Calculated properties

Compound, Symmetry, System, Functional, Remark, Result
InGa2AlO6, P1, -, hybrid DFT (HSE06), -, calculated density 6.059 g cm⁻³; nearest-neighbor distance averaged over all atoms 1.920 Å; lattice constant a 5.843 Å; b-axis lattice constant 5.936 Å; c-axis length 5.964 Å; In–neighbour distance averaged over the 6 closest atoms 2.150 Å
Sr2AsI, R-3m, -, CHGNet 0.3.0+D3(BJ) (machine-learned potential), -, volume per atom 33.9 Å³/atom
BiAsSe2Te, P21/m, at 3 GPa, rVV10, -, wavenumber of the lowest-lying optical phonon at the Brillouin zone centre (negative if imaginary) 26.80 cm-1
In4P3N, P-43m, -, DFT (PBEsol), -, Tr(κL)/3 at 300 K 27.23 W/m-K; average κL at 300 K (isotopically pure) 27.33 W/m-K
ZrGeO4, I4_1/a, +4.5% (001) biaxial strain, DFT (r2SCAN), -, strain perpendicular to the (001) plane -3.639 %
ZrRuBr6, P31m, same cell size and shape as ZrRuI6, rVV10, without LO-TO splitting, ω_max(Γ) 233 cm-1
SrCuRuGe2, I-4m2, -, DFT (PBEsol), -, volume per atom 18.4 Å³/atom
Sr2Sc2O5, C2/m, at p = 2.5 GPa, DFT (PBEsol), -, "theoretical direct gap Eg,dir 3.424 eV"
Ti3WPd2, Cmmm, -, HSE12s+SOC, -, volume per atom 15.5 Å³/atom
CaCuGeSi2, I4mm, same cell size and shape as CaPtGeSi2, hybrid DFT (HSE06), -, theoretical electronic band gap 0.00 eV
InGaSe2, R3m, -, r²SCAN+D3(BJ), -, average electron effective mass 0.13 m0
ZnCd3As8, P-3m1, -, r²SCAN+rVV10, doubtful: it includes the strain energy of another functional's geometry, formation energy 0.10 eV/atom
Ag3Pt, I4/mmm, -, rMS-RPBEl, -, formation energy 0.04 eV/atom
Fe2AlGaGe2, P4mm, -, hybrid DFT (HSE06), -, theoretical electronic band gap 0.00 eV
InGa5ScP7, R3m, -, DFT (r2SCAN), doubtful, average electron effective mass 3.64 m0
Nb2CrMn, Fm-3m, +2% [001] uniaxial strain, PET-OMat-S (machine-learned potential), without LO-TO splitting, ω_max(Γ) 250 cm-1